First-principles data

| Crystal | Space group | System | Functional | Remark | Result |
|---|---|---|---|---|---|
| Hf | P63/mmc | Os migration by the vacancy mechanism, on Hf's site, paired with a vacancy of Hf | PBEsol on r²SCAN geometries | the same calculation in r2SCAN missed its lab check on differences between solutes | activation energy of diffusion with equilibrium vacancies 3.19 eV; activation energy of diffusion at a fixed vacancy concentration 0.84 eV |
| VN | P-6m2, No. 187 | Be diffusion via vacancies, on N's site, paired with a vacancy of N, rich limits set by the pure elements or spontaneous vacancies, ignoring other compounds | RPBE on r²SCAN geometries | the same calculation in r2SCAN missed its lab check; a structure wasn't relaxed in its final electronic state; diffusion in real samples may be far faster | activation energy of diffusion with equilibrium vacancies (V-rich) 2.86 eV; activation energy of diffusion with equilibrium vacancies (N-rich) 4.80 eV |
| RhSi | Pnma | Cu migration by the vacancy mechanism, on Rh's site, paired with a vacancy of Rh, axes b < a < c, rich limits set by the pure elements or spontaneous vacancies, ignoring other compounds | r²SCAN | this method missed its lab check; an upper bound; diffusion in real samples may be far faster | activation energy of diffusion with equilibrium vacancies (Rh-rich) 5.60 eV; activation energy of diffusion with equilibrium vacancies (Si-rich) 3.90 eV |
| HfB2 | P6/mmm, No. 191 | Pt diffusion via vacancies, on Hf's site, paired with a vacancy of Hf, rich limits set by the pure elements or spontaneous vacancies, ignoring other compounds | optB86b-vdW on r²SCAN geometries | the same calculation in r2SCAN missed its lab check; may not be converged with the cell's size; an upper bound; diffusion in real samples may be far faster | activation energy of diffusion with equilibrium vacancies (Hf-rich) 9.07 eV; activation energy of diffusion with equilibrium vacancies (B-rich) 5.94 eV |
| MoSi2 | I4/mmm, No. 139 | Ca diffusion via vacancies, on Si's site, paired with a vacancy of Si, rich limits set by the pure elements or spontaneous vacancies, ignoring other compounds | RPBE on r²SCAN geometries | the same calculation in r2SCAN missed its lab check; may not be converged with the cell's size; diffusion in real samples may be far faster | activation energy of diffusion with equilibrium vacancies (Mo-rich) 1.79 eV; activation energy of diffusion with equilibrium vacancies (Si-rich) 2.48 eV |
| OsAl | Pm-3m, No. 221 | Ga diffusion via vacancies, on Al's site, paired with a vacancy of Al, rich limits set by the pure elements or spontaneous vacancies, ignoring other compounds | RPBE on r²SCAN geometries | the same calculation in r2SCAN missed its lab check; an upper bound; diffusion in real samples may be far faster | activation energy of diffusion with equilibrium vacancies (Os-rich) 5.46 eV; activation energy of diffusion with equilibrium vacancies (Al-rich) 6.18 eV |
| Ti3SiC2 | P63/mmc, No. 194 | Zr diffusion via vacancies, on Si's site, paired with a vacancy of Si | r²SCAN | this method missed its lab check; diffusion in real samples may be far faster | activation energy of diffusion with equilibrium vacancies (against bulk Si) 3.20 eV |
| Ta2C | P-3m1, No. 164 | Pt diffusion via vacancies, on Ta's site, paired with a vacancy of Ta, rich limits set by the pure elements or spontaneous vacancies, ignoring other compounds | PBEsol on r²SCAN geometries | the same calculation in r2SCAN missed its lab check; diffusion in real samples may be far faster | activation energy of diffusion with equilibrium vacancies (Ta-rich) 7.47 eV; activation energy of diffusion with equilibrium vacancies (C-rich) 6.47 eV |
| RuSi | Pm-3m | Al migration by the vacancy mechanism, on Ru's site, paired with a vacancy of Ru, rich limits set by the pure elements or spontaneous vacancies, ignoring other compounds | RPBE on r²SCAN geometries | the same calculation in r2SCAN missed its lab check; may not be converged with the cell's size; an upper bound; diffusion in real samples may be far faster | activation energy of diffusion with equilibrium vacancies (Ru-rich) 4.38 eV; activation energy of diffusion with equilibrium vacancies (Si-rich) 3.91 eV |
| MoC | P-6m2, No. 187 | Cr diffusion via vacancies, on Mo's site, paired with a vacancy of Mo, rich limits set by the pure elements or spontaneous vacancies, ignoring other compounds | RPBE on r²SCAN geometries | the same calculation in r2SCAN missed its lab check; diffusion in real samples may be far faster | activation energy of diffusion with equilibrium vacancies (Mo-rich) 8.48 eV; activation energy of diffusion with equilibrium vacancies (C-rich) 8.11 eV |
| Nb2N | P-31m | Pt migration by the vacancy mechanism, on Nb's site, paired with a vacancy of Nb, rich limits set by the pure elements or spontaneous vacancies, ignoring other compounds | RPBE on r²SCAN geometries | the same calculation in r2SCAN missed its lab check; diffusion in real samples may be far faster | activation energy of diffusion with equilibrium vacancies (Nb-rich) 5.34 eV; activation energy of diffusion with equilibrium vacancies (N-rich) 4.12 eV |
| TiTaN2 | I41/amd | Si migration by the vacancy mechanism, an ordered alloy, on N's site, paired with a vacancy of N | RPBE on r²SCAN geometries | the same calculation in r2SCAN missed its lab check; diffusion in real samples may be far faster | activation energy of diffusion with equilibrium vacancies (against N2) 3.48 eV |
| Ag | Fm-3m, No. 225 | Na diffusion via vacancies, on Ag's site, paired with a vacancy of Ag | RPBE on r²SCAN geometries | the same calculation in r2SCAN missed its lab check on differences between solutes | activation energy of diffusion with equilibrium vacancies 1.06 eV; activation energy of diffusion at a fixed vacancy concentration 0.42 eV |
| RuAl | Pm-3m | Ga migration by the vacancy mechanism, on Al's site, paired with a vacancy of Al, rich limits set by the pure elements or spontaneous vacancies, ignoring other compounds | r²SCAN | this method missed its lab check; a structure wasn't relaxed in its final electronic state; an upper bound; the vacancy wasn't relaxed in its final electronic state; diffusion in real samples may be far faster | activation energy of diffusion with equilibrium vacancies (Ru-rich) 5.60 eV; activation energy of diffusion with equilibrium vacancies (Al-rich) 7.03 eV |
| HfN | Fm-3m, No. 225 | K diffusion via vacancies, on Hf's site, paired with a vacancy of Hf, rich limits set by the pure elements or spontaneous vacancies, ignoring other compounds | PBEsol on r²SCAN geometries | the same calculation in r2SCAN missed its lab check; diffusion in real samples may be far faster | activation energy of diffusion with equilibrium vacancies (Hf-rich) 6.40 eV; activation energy of diffusion with equilibrium vacancies (N-rich) 4.50 eV |